Formula & Space group & Case & Functional & Remark & Result \\
\hline
cubic potassium ruthenium bromide K₂RuBr₆ & Fm-3m, No. 225 & Se incorporated on the Br sublattice (SeBr), 1 of 24 replaced & r²SCAN & doubtful: the cells may be in different spin or electronic states, so their differences needn't come from the stated change & substitution energy 1.13 eV \\
(100) tetragonal intermetallic Mg₅La₂Sc surface & I4/mmm, No. 139 & 12.5 Å thick film & SCAN+rVV10 & doubtful: the cell's symmetry or starting geometry may have kept it from a lower structure & N(E) within ~0.2 eV of EF 0.994 states/eV per atom \\
(110) L21 InPt₂Sc surface & - & 4.6 Å thick film & r²SCAN & doubtful & N(E) within ~0.2 eV of EF 0.522 states/eV per atom \\
RbHS & Cmcm & neutral H interstitial, 24-atom cell & GGA-PBEsol & - & calculated width of the largest electronic gap close to EF 1.461 eV; calculated energy gap between occupied and unoccupied states 0.090 eV \\
trigonal magnesium lanthanum iridium germanide MgLaIr₂Ge₂ & P-3m1, No. 164 & - & r²SCAN & - & calculated band-gap energy 0.00 eV \\
(110) cubic cesium rubidium iron fluoride Cs₂RbFeF₆ surface & Fm-3m, No. 225 & 13.0 Å thick film & r2SCAN+rVV10 & - & E_vac − E_VBM 5.76 eV \\
orthorhombic cesium copper silver oxide Cs₄Cu₃AgO₄ & Fmm2, No. 42 & - & r2SCAN+D3(BJ) & doubtful & hole conductivity effective mass (directional harmonic mean) 3.607 m_0 \\
(010) monoclinic copper cadmium indium selenide CuCd₂InSe₄ surface & Cm, No. 8 & 8.4 Å thick film & r²SCAN & - & E_vac − E_VBM 5.17 eV \\
(10-10) hexagonal zirconium nickel germanide ZrNiGe surface & P6₃mc, No. 186 & 3.5 Å thick film & PET-OMat-S (machine-learned potential) & - & surface energy per unit area 1.91 J m-2 \\
tetragonal barium strontium titanium oxide BaSr₂Ti₃O₉ & P4/mmm, No. 123 & neutral Sr vacancy (VSr), 30-site supercell & PBE0 & doubtful: a hybrid seldom loses a moment, so this one has probably kept a false state from its start & calculated width of the largest electronic gap close to EF 2.527 eV; calculated energy gap between occupied and unoccupied states 0.000 eV; total magnetization of the cell 0.000 Bohr magnetons; largest local spin magnetic moment μ_spin 0.087 Bohr magnetons \\
(10-10) hexagonal Ni₆Ge₂Si surface & P-62m, No. 189 & 22.2 Å thick film & optPBE-vdW & - & electron work function 5.01 eV \\
cubic platinum gallium silicide PtGaSi & F-43m, No. 216 & neutral Si vacancy (VSi), 48-site supercell & r2SCAN+SOC & doubtful & N(E) within ~0.4 eV of EF 0.358 states/eV per atom \\
Mg6In2N & P4/mmm & neutral N vacancy, 36-atom cell & r²SCAN & - & average outward displacement of the defect's nearest neighbors 0.078 angstrom; maximum atomic displacement in the host lattice 0.103 angstrom \\
(010) monoclinic zirconium titanium carbide ZrTi₅C₆ surface & C2/m, No. 12 & 9.3 Å thick film & GGA-PBEsol & - & N(E) within ~0.2 eV of EF 0.432 states/eV per atom \\
(010) monoclinic niobium vanadium oxide NbVO₅ surface & P2₁/m, No. 11 & 5.5 Å thick film & PBEsol+U & - & CBM depth below vacuum 4.54 eV \\
rhombohedral Y₈SbTe₄Se₃ & R-3m, No. 166 & neutral C at an interstitial site (Cᵢ), 32-atom supercell, referenced to the pure elements & r2SCAN+rVV10 & doubtful: it includes the strain energy of another functional's geometry & formation enthalpy 1.67 eV \\
Mg3InO & Pm-3m & - & LDA & - & mean atomic volume 15.8 A^3/atom \\
ZrSnTeS3 & - & sheet & LDA & doubtful & electron work function 5.63 eV \\
orthorhombic manganese iron boride MnFeB₂ & Pmc2₁, No. 26 & - & r²SCAN & doubtful: it includes the strain energy of another functional's geometry & energy of mixing ΔE_mix (reference states: MnB and FeB, both in space group Pnma) -15.69 meV atom⁻¹ \\
trigonal intermetallic Pt₃Pd₂Zn₄ & P-3m1, No. 164 & - & r²SCAN & - & a-axis lattice constant 4.283 angstrom; c-axis lattice parameter 8.067 angstrom; calculated density 13.73 g/cm³; average nearest-neighbour interatomic distance 2.563 angstrom; minimum nearest-neighbour distance 2.532 angstrom \\
SrMgGaGe2 & I-4m2 & (100) surface, 8.6 Å film & HSE12s & - & N(E) within ~0.2 eV of EF 0.372 states/eV per atom \\
trigonal Ni₂ZnLi₃Na₃O₆ & P31m, No. 157 & - & LDA & - & total magnetic moment per atom 0.27 μ_B/atom \\
(010) monoclinic AlGa₅P₄As₂ surface & Cm, No. 8 & 17.5 Å thick film & GGA-PBEsol & - & CBM depth below vacuum 4.33 eV \\
orthorhombic intermetallic Sc₄PtAu₃ & Pmmm, No. 47 & neutral Au vacancy (VAu) (8-fold site), 32-atom supercell, referenced to the pure elements & BEEF-vdW & doubtful: it includes the strain energy of another functional's geometry & formation enthalpy 1.77 eV \\
(11-20) rhombohedral ZnCd₄S₄Te surface & R3m, No. 160 & 6.2 Å thick film & HISS+SOC & - & calculated minimum direct energy gap 2.702 eV \\
trigonal intermetallic Pd₂In₃ & P-3m1, No. 164 & Mo incorporated on the In sublattice (MoIn) (11-fold site), 1 of 18 replaced & HISS & - & N(E) within ~0.4 eV of EF 0.270 states/eV per atom; degree of spin polarisation around EF 2.47 %; total magnetization of the cell 3.339 Bohr magnetons; largest local spin magnetic moment μ_spin 3.013 Bohr magnetons \\
(010) M'-type gadolinium tantalate surface & - & 5.5 Å thick film & HSE06 & doubtful: the k-points may have missed a band edge, or a crossing of bands & CBM depth below vacuum 2.42 eV \\
monoclinic Sc₄PAsBi₂ & P2/m, No. 10 & neutral Sc vacancy (VSc) (next to 1 As, 3 Bi and 2 P), 32-atom supercell, referenced to the pure elements & mBEEF & doubtful: it includes the strain energy of another functional's geometry & formation enthalpy 3.41 eV \\
manganese cobalt gallium carbide Mn₂Co₄Ga₂C & - & film, in (101) orientation,, ~8 Å thick, indexed on the ordered crystal's axes, outermost Co replaced by Fe & GGA-PBEsol & - & N(E) within ~0.2 eV of EF 0.953 states/eV per atom; degree of spin polarisation around EF -29.61 %; largest local spin magnetic moment μ_spin 2.522 Bohr magnetons \\
Sr3Lu4O9 & R3 & neutral Lu vacancy (site 4 of 4), 32-atom cell & HSE06 & - & calculated width of the largest electronic gap close to EF 4.220 eV; calculated energy gap between occupied and unoccupied states 0.062 eV; total magnetization of the cell 3 Bohr magnetons; largest local spin magnetic moment μ_spin 0.557 Bohr magnetons \\
rhombohedral BiFeO3 & R3c & Hf substituting for Fe, 1 in 6 & r²SCAN & doubtful & substitution energy -4.87 eV \\
breyite (calcium metasilicate) & - & Hf incorporated on the Ca sublattice (HfCa) (site 2 of 3), 1 of 6 replaced & r²SCAN & doubtful: two programs disagree under PBEsol & largest local spin magnetic moment μ_spin 0.783 Bohr magnetons \\